formula & system & theory & remark & I$_{IR}$ per cell (in-plane, x + y) [km/mol] \\
\hline
a-SiO$_{2}$ with 4.1 surface OH sites per nm² & band of the scissor of CH2 bonded to C and Si (one mode per cell) at the reacting site after the step O-H* + O-Si(nPr)Cl2* → (O)2Si(nPr)Cl* + HCl (earlier: Si(nPr)Cl3 binds at O-H and loses Cl as HCl), slab model with a cell area of 1.5 nm² & GGA-PBEsol & not checked against measurements; one small patch, and a learned potential made the glass; the product may have lower forms; rough, from few k-points & 0.5 \\